Calculated properties

- bare a-HfO2, Hf atom (in Cl3Hf; bonded to 3 Cl, and to 2 O of the surface) of reacted HfCl4 (split into Cl3Hf (on Hf and O) and Cl (on Hf)), adsorbed at an areal density of 0.84/nm²: r2SCAN ΔSCF on r2SCAN+rVV10 geometries (remark: its lab check passed, but had no case like this; one small patch, and a learned potential made the glass; its calibration, in a metal, may not carry over; other products may be lower; less sure for a transition metal in a compound) core-level Hf 4f7/2 binding energy (from the vacuum level of the adsorbate-free surface, calibrated to one measured line) 22.33 eV